{"formula": "CaSb2", "sg": "P21/m, #11", "xc": "r2SCAN, for the best-conducting or the mean polarisation", "remark": "above a zero of ε1 at 0.34 eV that is too damped to count", "lowest plasmon energy for the electric field along the most conductive direction or averaged over directions [eV]": 14.10}